Computed values

Formula, System, Method, Remark, Result
a free-standing (010) film of 6 cation layers cut from polar orthorhombic (Pca21) ZrO2, "polar axis c, 2×1 cell, bare, doped with 2 Al for Zr and 1 O vacancy per 54 Å² cell, dopants in the middle layers", LDA on r²SCAN+rVV10 geometries, not checked against measurements; the doped film is only metastable; includes a rearrangement of a face, solution energy (taking up corundum and giving off monoclinic ZrO2) 0.864 eV per Al; magnitude of the change on doping in the vacuum-level step 0.05 eV
a free-standing (110) film of 6 cation layers cut from rutile (P42/mnm) TiO2, "2×1 cell, bare, doped with 1 Al for Ti and 1 F for O per 38 Å² cell, dopants in the middle layers", LDA on r²SCAN+rVV10 geometries, not checked against measurements, solution energy (taking up corundum and HF and giving off rutile TiO2 and H2O) -0.425 eV per Al; magnitude of the change on doping in the vacuum-level step 0.20 eV
vacuum-separated HfO2 (001) slab containing 6 cation planes and constructed from the antipolar orthorhombic structure (space group Pbca), "bare slab with 2 Al replacing surface-layer Hf and 1 oxygen vacancy per 52 Å² in-plane cell, indices in the 10.0 × 5.2 × 5.0 Å basis", one-shot HSE06 on r²SCAN+rVV10 orbitals and geometries, not checked against measurements, solution energy (taking up corundum and giving off monoclinic HfO2) 0.119 eV per Al